| compound | space group | system | functional | remark | result |
|---|---|---|---|---|---|
| CaTl$_{3}$ | Pm-3m | - | RPBE + Boltzmann transport with electron-phonon scattering | the same calculation in r2SCAN missed its lab check | resistivity due to electron-phonon scattering at 295 K 22.0 micro-ohm cm; phonon-limited electron mean free path at 295 K, calculated as ρλ divided by the phonon-limited resistivity 4.82 nm |
| the aqueous cleavage of the Si-N bond of Si(NH2)3-NHSi(OH)3 (a cluster model of silicon nitride) by H3PO4 | - | 3 further explicit waters, etchant at 1 mol/L, associative path | ωB97M-V/C-PCM//B3LYP-D4 | this method missed its lab check; in ωB97M-V/SMD it lies below a neighboring minimum, so is no barrier from that side | G(TS3, H transfer) − G(isolated reactants) at 25 °C -39.3 kJ mol⁻¹ |
| Cu adatom on a free-standing 1T-ZrS$_{2}$ monolayer with a nearest-neighbour S divacancy across the layer, one vacancy in the top and one in the bottom face | - | - | r2SCAN+rVV10 | not checked against measurements; the empty opening is metastable | permeation barrier across the sheet, referenced to the landing site 1.09 eV |
| Si(111), with one H on each top Si atom | - | etch step (*Si)SiHF2 + H2O(g) → *SiH + SiHF2(OH)(g) (H2O breaking the last Si-Si back bond), 1.15 nm² cell | transition-state theory on HSE06-D3(BJ)//r2SCAN+rVV10 with a CCSD(T) cluster correction | r2SCAN+rVV10 missed its lab check on barriers | base-10 logarithm of the reaction rate in s⁻¹ per unoccupied site, starting from the gaseous reactant at 1 Torr and 25 °C -19.1; base-10 logarithm of the reaction rate in s⁻¹ per unoccupied site, starting from the gaseous reactant at 1 Torr and 250 °C -10.0; base-10 logarithm of the reaction rate in s⁻¹ per unoccupied site, starting from the gaseous reactant at 1 Torr and 600 °C -5.0; log10(k/s⁻¹) for barrier crossing from the adsorbed state at 25 °C -12.9; log10(k/s⁻¹) for barrier crossing from the adsorbed state at 250 °C -2.8 |
| gaseous MgHCl | - | name: chlorohydridomagnesium | binary-encounter-Bethe (BEB) theory on Hartree-Fock orbitals with an ωB97M-V threshold | not checked against measurements | total ionization cross section at an incident electron energy of 100 eV 6.02 Å²; total ionization cross section at an incident electron energy of 200 eV 4.43 Å²; total ionization cross section at an incident electron energy of 500 eV 2.45 Å²; total ionization cross section at an incident electron energy of 1000 eV 1.45 Å² |
| SiBr$_{3}$N(CH$_{3}$)$_{2}$ on Si-terminated hexagonal MoSi$_{2}$(10-11) | - | - | RPBE//rev-vdW-DF2 | the same calculation in rev-vdW-DF2 missed its lab check | chemisorption or physisorption energy (negative if bound) 0.35 eV; formation energy, gas references CH$_{4}$, NH$_{3}$, SiH$_{4}$, HBr and H$_{2}$ 0.28 eV |
| clean (110) facet of W | - | reaction C4H7O* + H2O → butanal + OH* at a full inhibitor layer of butanal (bound by butanal → C4H7O* + ½ H2; 4.0 per nm²), 1.48 nm² supercell, gas pressure 10 Pa | transition-state theory on rev-vdW-DF2//r2SCAN+rVV10 | r2SCAN+rVV10 missed its lab check on layers' densities and losses; other bonds change too | Arrhenius activation energy for desorption of the gaseous product at 250 °C 1.12 eV; log10(k$_{des}$/s⁻¹) of the gaseous product at 250 °C 8.5 |
| N DB with two Al back bonds and one Ga back bond near the SiO$_{2}$/Al$_{0.25}$Ga$_{0.75}$N interfaces on the polar faces | - | 0.8 Å into the Al0.25Ga0.75N from interface 2, the N face, (000-1), of Al0.25Ga0.75N against SiO2, total charge 0, reaction: N• + H2 → N-H + H | RPBE | one path at one site in one model; not checked against measurements | energy change from the isolated neutral dangling bond and gaseous H$_{2}$ to the initial state 1.09 eV; E$_{TS}$ − E(DB⁰) − E(H$_{2}$, gas) 1.09 eV; final-state energy relative to the isolated neutral dangling bond and gas-phase H$_{2}$ 0.69 eV; ΔE$_{rxn}$ (separated reactants → separated products) 0.07 eV |